Simulation summary

According to r2SCAN on a learned potential's geometries, an added hydrogen atom in amorphous Ru70Ta30 (averaged over the simulated samples) (remark: a learned potential made the glass; too high, as those sites weren't relaxed in DFT) has a median energy of its other sites above the most stable of 0.53 eV.